Simulation summary

Sr5As3H [P63/mcm] was studied in HSE06, where its theoretical widest gap near the Fermi level equals 1.281 eV and its theoretical gap between filled and empty levels equals 1.281 eV. SnSi3 [P-4m2] was studied in HSE06@PBE, where its theoretical widest gap near the Fermi level equals 0.719 eV and its theoretical gap between filled and empty levels equals 0.719 eV. Within r2SCAN, a neutral Mn vacancy (10-fold site) in BaSr2Mn2Si4O14 [C2] (46-atom cell) is found to have a theoretical widest gap near the Fermi level of 0.886 eV and a theoretical gap between filled and empty levels of 0.886 eV. B24C5As [Cm] (two solute atoms far from each other) was studied in rSCAN, where its theoretical widest gap near the Fermi level equals 2.625 eV and its theoretical gap between filled and empty levels equals 0.000 eV. Within HSE06, a neutral Se-on-S antisite defect (site 3 of 5) in CdZn5S5Se [Cm] (36-atom simulation cell) is found to have a theoretical widest gap near the Fermi level of 2.529 eV and a theoretical gap between filled and empty levels of 2.529 eV. sodium calcium pyrophosphate [P-1] was studied in AK13, where its theoretical widest gap near the Fermi level equals 8.256 eV and its theoretical gap between filled and empty levels equals 8.256 eV. Ba substituting for Ra in Ra2LuSbO6 [Fm-3m] (dopant: Ba, 25%) was studied in HSE06, where its theoretical widest gap near the Fermi level equals 5.206 eV and its theoretical gap between filled and empty levels equals 5.206 eV. Within HSE06, Ti substituting for Lu (7-fold site) in Lu3TaO7 [C222_1] (1 out of 12) is found to have a theoretical widest gap near the Fermi level of 2.585 eV, a theoretical gap between filled and empty levels of 2.585 eV, a net spin moment of the cell of 1 μB and a largest spin moment on one atom of 0.740 μB. Rb substituting for Cs in Cs2MoCl4Br2 [I4/mmm] (1 out of 8) was studied in HSE06 (remark: doubtful), where its theoretical widest gap near the Fermi level equals 1.400 eV. Cd5HgSe4Te2 [P3m1] was studied in HSE06, where its theoretical widest gap near the Fermi level equals 0.562 eV and its theoretical gap between filled and empty levels equals 0.562 eV. Within r2SCAN+D3(BJ), ordered Cd0.375Zn0.625Se0.5Te0.5 [R3m] is found to have a theoretical widest gap near the Fermi level of 0.503 eV and a theoretical gap between filled and empty levels of 0.503 eV. alpha-zinc sulfate was studied in GW (G0W0 from r2SCAN), where its theoretical widest gap near the Fermi level equals 7.291 eV and its theoretical gap between filled and empty levels equals 7.291 eV.